First-principles data

At the r2SCAN level, Be$_{3}$SiB$_{2}$ [Ia-3] shows a formation energy of -0.06 eV per atom.
At the r²SCAN+rVV10 level, Cu$_{3}$AlAs$_{2}$ [P3m1] shows a formation energy of -0.11 eV per atom.
According to r²SCAN+U, FeInHf$_{2}$O$_{6}$ [P2$_{1}$/c] has a formation energy of -2.85 eV per atom.
At the r²SCAN+rVV10 level, HgNiSe$_{2}$ [P-3m1] shows a formation energy of -0.18 eV per atom.
At the r2SCAN level, Mg$_{3}$SeO$_{6}$ [R-3] shows a formation energy of -2.12 eV per atom.
According to r2SCAN, Na$_{2}$TcPb [F-43m] has a formation energy of 0.45 eV per atom.
According to r2SCAN, Sr3AuPO2 [Pmm2] has a formation energy of -2.06 eV per atom.
At the r2SCAN level, Sr$_{12}$Ni$_{4}$O$_{19}$ [Pmmm] shows a formation energy of -2.41 eV per atom.
According to r²SCAN+U, Mg$_{5}$Mn$_{3}$O$_{8}$ [R-3m] has a formation energy of -2.62 eV per atom.
At the r²SCAN+rVV10 level, Ni3InP5 [P4/mbm] shows a formation energy of -0.13 eV per atom.
At the r2SCAN level, ZrCo$_{2}$Ag [P4/mmm] shows a formation energy of 0.12 eV per atom.
At the r²SCAN+rVV10 level, BaYAuSe3 [P21/m] shows a formation energy of -1.74 eV per atom.
According to r²SCAN+rVV10, VSbF8 [P-1] has a formation energy of -2.80 eV per atom.
At the r2SCAN level, Ti2O2(BO3) [Cmcm] shows a formation energy of -2.96 eV per atom.
At the r2SCAN level, BaLaSbO$_{5}$ [Pnma] shows a formation energy of -2.74 eV per atom.
According to r²SCAN+rVV10, YBiCoS5 [P-1] (no spin) has a formation energy of -1.01 eV per atom.
According to r²SCAN+U+rVV10, CuCoO$_{3}$ [P-1] has a formation energy of -0.82 eV per atom.
At the r2SCAN level, GaTiN [Cmcm] shows a formation energy of -1.23 eV per atom.
At the r2SCAN level, Ba$_{3}$Ru$_{2}$P$_{4}$ [C2/c] shows a formation energy of -1.00 eV per atom.
According to r²SCAN+rVV10, Co2Mn3SiO10(OH)2 [Pm] has a formation energy of -1.87 eV per atom.
According to r2SCAN, LaCuZrN$_{2}$ [P2$_{1}$/m] has a formation energy of -1.35 eV per atom.
At the r2SCAN level, GaOsO4 [Cmmm] shows a formation energy of -1.46 eV per atom.
At the r2SCAN level, ZrNbAl [P2/m] shows a formation energy of -0.34 eV per atom.
At the r²SCAN+rVV10 level, Si$_{2}$Bi$_{2}$Se [P2$_{1}$/m] shows a formation energy of 0.02 eV per atom.